Calculated properties

Task: estimate the r²SCAN + spin-orbit coupling result for Ca₆Ge₂NF (Fm3̄m, no. 225) (remark: The undoped crystal's own electrons and holes change the coefficient by 10 μV/K or more up to 10¹⁸ per cm³ at 600 K and up to 10¹⁹ at 900 K, and the second set's often at heavier doping and lower temperature too. Those values hang on the gap, and on giving electrons and holes the same relaxation time. r2SCAN usually makes a gap too narrow. HSE06 gives these bands a gap of 0.66 eV).
Answer: intrinsic charge-carrier density (n_i, 300 K) 2.2e+15 cm⁻³, intrinsic charge-carrier density (n_i, 600 K) 3.8e+17 cm⁻³ and intrinsic charge-carrier density (n_i, 900 K) 3.1e+18 cm⁻³

Q: What does HSE06 + spin-orbit coupling give for SnAg₂BaSe₃S (P1, no. 1)?
A: The intrinsic charge-carrier density (n_i, 600 K) is 1.1e+15 cm⁻³ and the intrinsic charge-carrier density (n_i, 900 K) is 5.3e+16 cm⁻³.

Task: estimate the r²SCAN + spin-orbit coupling result for half-Heusler ZrNiSn (F-43m) (remark: The undoped crystal's own electrons and holes change the coefficient by 10 μV/K or more up to 10¹⁸ per cm³ at 600 K and up to 10²⁰ at 900 K, and the second set's often at heavier doping and lower temperature too. Those values, of which some even have their sign reversed, hang on the gap, and on giving electrons and holes the same relaxation time. HSE06 gives these bands a gap of 0.58 eV).
Answer: intrinsic charge-carrier density (n_i, 300 K) 6.3e+14 cm⁻³, intrinsic charge-carrier density (n_i, 600 K) 6.5e+17 cm⁻³ and intrinsic charge-carrier density (n_i, 900 K) 8.7e+18 cm⁻³

Q: What does r²SCAN + spin-orbit coupling give for PdSe₆Br₂ (P1̄, no. 2) (remark: The undoped crystal's own electrons and holes change the coefficient by 10 μV/K or more up to 10¹⁹ per cm³ at 900 K, and the second set's often at heavier doping and lower temperature too. Those values hang on the gap, and on giving electrons and holes the same relaxation time. r2SCAN usually makes a gap too narrow. HSE06 gives these bands a gap of 1.60 eV)?
A: The intrinsic charge-carrier density (n_i, 600 K) is 3.6e+16 cm⁻³ and the intrinsic charge-carrier density (n_i, 900 K) is 1.4e+18 cm⁻³.

Task: estimate the HSE06 + spin-orbit coupling result for ordered Ba₀.₅Ca₀.₅As (P6̄m2, no. 187).
Answer: intrinsic charge-carrier density (n_i, 300 K) 1.8e+15 cm⁻³, intrinsic charge-carrier density (n_i, 600 K) 3.8e+17 cm⁻³ and intrinsic charge-carrier density (n_i, 900 K) 3.2e+18 cm⁻³

Q: What does r²SCAN + spin-orbit coupling give for Sc₄GeTe₄ (C2/m, no. 12) (remark: The undoped crystal's own electrons and holes change the coefficient by 10 μV/K or more up to 10²⁰ per cm³ at 300 K, up to 10²⁰ at 600 K and up to 10²⁰ at 900 K, and the second set's often at heavier doping and lower temperature too. Those values, of which some even have their sign reversed, hang on the overlap, and on giving electrons and holes the same relaxation time. r2SCAN can close a real gap. HSE06 gives these bands no gap)?
A: The intrinsic charge-carrier density (n_i, 300 K) is 2.4e+20 cm⁻³, the intrinsic charge-carrier density (n_i, 600 K) is 2.6e+20 cm⁻³ and the intrinsic charge-carrier density (n_i, 900 K) is 3.1e+20 cm⁻³.

Q: What does HSE06 + spin-orbit coupling give for CaMgGe (Pnma)?
A: The intrinsic charge-carrier density (n_i, 300 K) is 6.7e+16 cm⁻³, the intrinsic charge-carrier density (n_i, 600 K) is 2.9e+18 cm⁻³ and the intrinsic charge-carrier density (n_i, 900 K) is 1.5e+19 cm⁻³.

Task: estimate the r²SCAN + spin-orbit coupling result for In₃AgSe₅ (P1, no. 1) (remark: The undoped crystal's own electrons and holes change the coefficient by 10 μV/K or more up to 10¹⁸ per cm³ at 900 K, and the second set's often at heavier doping and lower temperature too. Those values hang on the gap, and on giving electrons and holes the same relaxation time. r2SCAN usually makes a gap too narrow. HSE06 gives these bands a gap of 1.28 eV).
Answer: intrinsic charge-carrier density (n_i, 600 K) 4.3e+15 cm⁻³ and intrinsic charge-carrier density (n_i, 900 K) 1.6e+17 cm⁻³

Q: What does r²SCAN + spin-orbit coupling give for Bi₂Ca₂O₂S₃ (C2/m, no. 12)?
A: The intrinsic charge-carrier density (n_i, 900 K) is 1.7e+16 cm⁻³.

Q: What does HSE06 + spin-orbit coupling give for LaSe2 (P21/c)?
A: The intrinsic charge-carrier density (n_i, 600 K) is 8.2e+16 cm⁻³ and the intrinsic charge-carrier density (n_i, 900 K) is 1.2e+18 cm⁻³.

Task: estimate the r²SCAN + spin-orbit coupling result for ZrCu₂TeSe₂ (C2/m, no. 12) (remark: The undoped crystal's own electrons and holes change the coefficient by 10 μV/K or more up to 10¹⁸ per cm³ at 300 K, up to 10¹⁹ at 600 K and up to 10²⁰ at 900 K, and the second set's often at heavier doping and lower temperature too. Those values hang on the gap, and on giving electrons and holes the same relaxation time. r2SCAN usually makes a gap too narrow. HSE06 gives these bands a gap of 0.57 eV).
Answer: intrinsic charge-carrier density (n_i, 300 K) 3.4e+17 cm⁻³, intrinsic charge-carrier density (n_i, 600 K) 6.5e+18 cm⁻³ and intrinsic charge-carrier density (n_i, 900 K) 2.3e+19 cm⁻³

Q: What does HSE06 + spin-orbit coupling give for Al₅AgTe₈ (P4̄2m, no. 111)?
A: The intrinsic charge-carrier density (n_i, 900 K) is 7e+15 cm⁻³.

Task: estimate the HSE06 + spin-orbit coupling result for PtCuPS₂ (Cmc2₁, no. 36).
Answer: intrinsic charge-carrier density (n_i, 600 K) 5.6e+16 cm⁻³ and intrinsic charge-carrier density (n_i, 900 K) 1.3e+18 cm⁻³

Task: estimate the HSE06 + spin-orbit coupling result for Si₂Te (Cmcm, no. 63).
Answer: intrinsic charge-carrier density (n_i, 300 K) 5e+18 cm⁻³, intrinsic charge-carrier density (n_i, 600 K) 2.1e+19 cm⁻³ and intrinsic charge-carrier density (n_i, 900 K) 4.5e+19 cm⁻³

Q: What does HSE06 + spin-orbit coupling give for YP₇ (P2₁/c, no. 14)?
A: The intrinsic charge-carrier density (n_i, 600 K) is 3.3e+15 cm⁻³ and the intrinsic charge-carrier density (n_i, 900 K) is 2.4e+17 cm⁻³.

Task: estimate the HSE06 + spin-orbit coupling result for ZnMoN2 (P63mc).
Answer: intrinsic charge-carrier density (n_i, 300 K) 6e+14 cm⁻³, intrinsic charge-carrier density (n_i, 600 K) 3.2e+17 cm⁻³ and intrinsic charge-carrier density (n_i, 900 K) 3.5e+18 cm⁻³

Q: What does r²SCAN + spin-orbit coupling give for SnAu₂CaSe₄ (I222, no. 23)?
A: The intrinsic charge-carrier density (n_i, 600 K) is 1.5e+14 cm⁻³ and the intrinsic charge-carrier density (n_i, 900 K) is 2.6e+16 cm⁻³.

Task: estimate the HSE06 + spin-orbit coupling result for Ga₂CaAs₂ (R3̄m, no. 166).
Answer: intrinsic charge-carrier density (n_i, 300 K) 2.5e+15 cm⁻³, intrinsic charge-carrier density (n_i, 600 K) 3.1e+17 cm⁻³ and intrinsic charge-carrier density (n_i, 900 K) 2.3e+18 cm⁻³

Task: estimate the r²SCAN + spin-orbit coupling result for ZnCu₂GeTe₂S₂ (C2, no. 5) (remark: The undoped crystal's own electrons and holes change the coefficient by 10 μV/K or more up to 10¹⁹ per cm³ at 600 K and up to 10²⁰ at 900 K, and the second set's often at heavier doping and lower temperature too. Those values, of which some even have their sign reversed, hang on the gap, and on giving electrons and holes the same relaxation time. r2SCAN usually makes a gap too narrow. HSE06 gives these bands a gap of 0.93 eV).
Answer: intrinsic charge-carrier density (n_i, 300 K) 1.4e+16 cm⁻³, intrinsic charge-carrier density (n_i, 600 K) 1.5e+18 cm⁻³ and intrinsic charge-carrier density (n_i, 900 K) 1.1e+19 cm⁻³

Q: What does HSE06 + spin-orbit coupling give for half-Heusler SnNiTi?
A: The intrinsic charge-carrier density (n_i, 300 K) is 8.7e+14 cm⁻³, the intrinsic charge-carrier density (n_i, 600 K) is 7.8e+17 cm⁻³ and the intrinsic charge-carrier density (n_i, 900 K) is 9.8e+18 cm⁻³.

Q: What does r²SCAN + spin-orbit coupling give for Sr₂LiNH₂ (Pnma, no. 62) (remark: The holes are so heavy that they may hop rather than move in bands, which the calculation assumes)?
A: The intrinsic charge-carrier density (n_i, 900 K) is 2.5e+16 cm⁻³.

Task: estimate the HSE06 + spin-orbit coupling result for NiZrGe (Pnma, no. 62).
Answer: intrinsic charge-carrier density (n_i, 300 K) 1.5e+20 cm⁻³, intrinsic charge-carrier density (n_i, 600 K) 2.2e+20 cm⁻³ and intrinsic charge-carrier density (n_i, 900 K) 3.8e+20 cm⁻³

Q: What does r²SCAN + spin-orbit coupling give for Ba4BiAsO (I4mm) (remark: The undoped crystal's own electrons and holes change the coefficient by 10 μV/K or more up to 10¹⁸ per cm³ at 600 K and up to 10¹⁹ at 900 K, and the second set's often at heavier doping and lower temperature too. Those values hang on the gap, and on giving electrons and holes the same relaxation time. r2SCAN usually makes a gap too narrow. HSE06 gives these bands a gap of 0.70 eV)?
A: The intrinsic charge-carrier density (n_i, 300 K) is 1.5e+14 cm⁻³, the intrinsic charge-carrier density (n_i, 600 K) is 9.4e+16 cm⁻³ and the intrinsic charge-carrier density (n_i, 900 K) is 1.2e+18 cm⁻³.

Q: What does r²SCAN + spin-orbit coupling give for Ni₄Zr₂HfSb₄ (I4̄2m, no. 121) (remark: The undoped crystal's own electrons and holes change the coefficient by 10 μV/K or more up to 10¹⁸ per cm³ at 600 K and up to 10¹⁹ at 900 K, and the second set's often at heavier doping and lower temperature too. Those values, of which some even have their sign reversed, hang on the gap, and on giving electrons and holes the same relaxation time. HSE06 gives these bands a gap of 0.82 eV)?
A: The intrinsic charge-carrier density (n_i, 600 K) is 1.7e+17 cm⁻³ and the intrinsic charge-carrier density (n_i, 900 K) is 4.2e+18 cm⁻³.